DFT results

[r2SCAN] In-Ga-O in the amorphous phase (In:Ga at. ratio 2:1), Ga atom (bonded to 5 O; 3.75 Å from the defect) at an O vacancy holding one H (charge -1; as H on metal; the missing O was bonded to 2 In and 1 Ga; nearest metals In at 1.4 Å, In at 1.9 Å, Ga at 2.2 Å, In at 3.4 Å and In at 3.4 Å) (remark: not checked against measurements; a learned potential made the glass; metals trap two of the electrons, and in HSE06 such forms are almost never as stable as charge +1; without the cell's charged background, about 0.2 eV higher per unit of positive charge; with the core hole its sign may differ): initial-state ΔBE(Ga 1s) vs. the Ga mean in the defect-free film = 0.36 eV, initial-state contribution to the Ga 1s binding energy shift, referenced to the same atom with no defect present = 0.53 eV
[rev-vdW-DF2//r2SCAN+rVV10] clean GaN(10-10), strained by +3.0% in its plane, neutral Al atom on Ga's site, 1.40 nm² cell (remark: r2SCAN+rVV10 missed its lab check): segregation energy from the sixth atomic layer to the top atomic layer, negative if favourable = 0.36 eV, segregation energy from the sixth atomic layer to the second atomic layer, negative if favourable = -0.10 eV, E_seg (layer 6 → layer 3), negative if favorable = 0.06 eV, ΔE_seg (L6 → L4), <0 favourable = 0.01 eV
[HSE06] anatase TiO2 [I4_1/amd], point defect Ge_Ti, charge +1, spin 1/2, about Cs symmetry, nucleus: O with 1 Ge at 1.88 Å and 2 Ti at 1.93 to 2.04 Å, 2.64 Å from the atom with the most spin, mean of 2 alike: principal component of A(¹⁷O) with the smallest absolute value = -0.54 MHz, oxygen-17 hyperfine interaction tensor eigenvalue with the middle absolute value = -0.69 MHz, ¹⁷O HFC principal value A_ii (greatest in magnitude) = -20.9 MHz, core-polarisation term of the isotropic ¹⁷O HFCC = 5.42 MHz
[detailed balance with unit sticking on optB88-vdW//rev-vdW-DF2] Co(0001) with adsorbed ZnCl2 (remark: the same calculation in rev-vdW-DF2 missed its lab check on binding energies; some starts fell apart, so it may be short-lived): base-10 logarithm of the desorption rate constant in s⁻¹ at 200 °C = -1.4, base-10 logarithm of the desorption rate constant in s⁻¹ at 300 °C = 1.4, base-10 logarithm of the desorption rate constant in s⁻¹ at 400 °C = 3.4